First-principles data

When interstitial Li at the intrinsic stacking fault on (111) in Si [Fd-3m] (charge +1) is calculated with PBEsol on rescaled r2SCAN geometries (VASP) (remark: not checked against measurements), the defect–fault interaction energy at the energetically preferred fault site, negative if attractive is -0.153 eV.
We ran r2SCAN+rVV10 on the polar o-phase of HfO$_2$ (Pca2₁) ((011) film, ε$_{biax}$ = -1%, homogeneous ferroelectric switching, oxygen-crossing path, Pbcm intermediate structure) (remark: not checked against measurements) and found that its energy barrier for polarization reversal is 168.5 meV per formula unit, its P$_s$ along c (ΔP/2) is 67.2 μC/cm2 and its out-of-plane P$_s$ is 47.9 μC/cm2.